With GAM, we obtain for Al<sub>6</sub>C<sub>3</sub>N<sub>2</sub> in R-3m, #166 (+0.5% uniaxial strain parallel to [1-100]) a strain energy of 0.124 meV atom⁻¹ and an axial stress under uniaxial loading (tensile positive) of 1.070 GPa. Calculations on Sc2CoAs in Amm2 (+1.2% biaxial strain in the (010) plane) with MACE-MPA-0 (machine-learned potential) yield a strain energy of 2.598 meV atom⁻¹ and an average in-plane stress (σ<sub>xx</sub> + σ<sub>yy</sub>)/2 (tensile > 0) of 1.973 GPa.